Simulation summary

| compound | system | functional | remark | Ti 2p3/2 chemical shift referenced to the substrate's own Ti 2p3/2 line [eV] | initial-state Ti 2p3/2 chemical shift referenced to the substrate signal [eV] | screening component of the substrate-referenced titanium 2p3/2 binding-energy shift [eV] |
|---|---|---|---|---|---|---|
| pristine TiN(100) | surface Ti atom (bonded to 5 N, and to N of the adsorbate; 0.2 Å above the adsorbate-free surface's top heavy atom) beside the adsorbed product of the step Hf(NEtMe)4 → Hf(NEtMe)3* + NEtMe*, coverage = 0.86/nm2 | r2SCAN ΔSCF on r2SCAN+rVV10 geometries | its lab check passed, but had no case like this; the product may have lower forms | 0.52 | 0.53 | -0.01 |
| pristine C54 TiSi$_2$(001) | surface Ti atom (bonded to 10 Si; 2.2 Å below the surface's top heavy atom; one of 4 alike) | r2SCAN ΔSCF on r2SCAN+rVV10 geometries | its lab check passed, but had no case like this; the thin slab distorts; the surface is metastable, as it has a lower form | 0.00 | 0.05 | -0.05 |